Simulation summary

Q: What does PBEsol on r2SCAN+rVV10 geometries give for the layered Ruddlesden-Popper perovskite Sr₄Hf₃O₁₀ ((001) film at -2% biaxial strain, space group P21/c, the ideal Ruddlesden-Popper cell's axes a ≤ b) (remark: this method missed its lab check; the Ruddlesden-Popper cell can't hold tilts that may lower it)?
A: The optical permittivity along a is 4.28, the optical permittivity along b is 4.28 and the optical permittivity along c is 4.35.

Q: What does DFT-LDA give for (Pb, F) co-doped rutile TiO₂ with 1 Pb replacing Ti and 2 F replacing O in 16 formula units (lowest arrangement found, stress-free, space group C2, the ideal rutile cell's axes a ≤ b) (remark: the same calculation in PBEsol on the r2SCAN+rVV10 structure missed its lab check; the rutile cell can't hold a distortion that may lower it; the gap is narrow, which makes responses unsure)?
A: The optical permittivity along a is 7.37, the optical permittivity along b is 7.37 and the optical permittivity along c is 8.62.

Q: What does DFT (PBEsol) give for rutile TiO2 with 1 La for Ti and 1 P for Ti in 16 formula units (lowest arrangement found, stress-free, space group P1, the ideal rutile cell's axes a ≤ b) (remark: the same calculation in PBEsol on the r2SCAN+rVV10 structure missed its lab check; the rutile cell is partly reconstructed; the rutile cell can't hold a distortion that may lower it)?
A: The optical permittivity along a is 6.12, the optical permittivity along b is 6.28 and the optical permittivity along c is 7.05.

Task: estimate the PBEsol on r2SCAN+rVV10 geometries result for perovskite BaTiO₃ with 1 Zn substituting for Ti and 1 O vacancy per 8 formula units (lowest arrangement found, stress-free, space group Cm, pseudocubic axes a ≤ b ≤ c) (remark: this method missed its lab check).
Answer: optical permittivity along a 5.85, optical permittivity along b 5.85 and optical permittivity along c 5.49